formula & space group & case & functional & strain normal to the (11-20) plane [%] \\
\hline
alpha-BiFeO3 & - & -1% (11-20) biaxial strain & HSE06 & 0.679 \\
CeAuGe & P63mc & -2.4% biaxial strain in the (11-20) plane & PBEsol & 2.099 \\
hexagonal STi & P-6m2 & +1.6% (11-20) biaxial strain & r2SCAN & -1.037 \\
trigonal GeSi5Sn6 & P3m1 & +0.75% (11-20) biaxial strain & r2SCAN & -0.513 \\
trigonal HgMg5S4Se2 & P3m1 & -4.5% (11-20) biaxial strain & HSE06 & 5.344 \\
trigonal RhSn4 & P3121 & +2% (11-20) biaxial strain & r2SCAN & -1.645 \\
hexagonal FeGe2Mg6 & P-62m & -3% (11-20) biaxial strain & r2SCAN & 1.702 \\
rhombohedral BeCu4S5 & R3m & -1% (11-20) biaxial strain & r2SCAN & 1.107 \\
hexagonal Ni3W & P63/mmc & +3.6% (11-20) biaxial strain & r2SCAN & -2.472 \\
hexagonal CCuN & P6mm & -1.2% (11-20) biaxial strain & r2SCAN & 0.617 \\
trigonal BeCd7S6Se2 & P3m1 & -2% (11-20) biaxial strain & HSE06 & 2.408 \\
hexagonal WC & P-6m2 & +0.75% biaxial strain in the (11-20) plane & r2SCAN & -0.411 \\